According to DFT-PBEsol, the RuNb<sub>3</sub> (010) surface in Immm, No. 71 (slab thickness = 9.0 Å) has a work function φ of 4.52 eV.

According to DFT-PBEsol, Au<sub>Cu</sub> in CuZrSi<sub>2</sub> in P4/nmm, No. 129 (sublattice concentration 1/8) has a N(E) within ~0.4 eV of E<sub>F</sub> of 0.375 states/eV per atom.

According to SOGGA11, Zr<sub>Np</sub> in In<sub>3</sub>Np in Pm-3m, No. 221 (sublattice concentration 1/8) (remark: doubtful: the moment doesn't fit the electron count, so bands are partly filled on this k-mesh) has a total spin magnetic moment of the cell of 4.455 Bohr magnetons and a largest local magnetic moment (spin contribution) of 3.952 Bohr magnetons.

At the rVV10 level, As<sub>S</sub> in LuSBr in Pmmn, No. 59 (sublattice concentration 1/8) shows a total spin magnetic moment of the cell of 1 Bohr magnetons and a largest local magnetic moment (spin contribution) of 0.445 Bohr magnetons.